K2LiP [R3m, No. 160] was studied in HSEsol, where its lowest zone-center optical phonon frequency (negative if imaginary) equals 115.1 cm^-1. Within DFT-PBEsol, Ru2O3 [R-3c, No. 167] is found to have a lowest zone-center optical phonon frequency (negative if imaginary) of 94.75 cm^-1.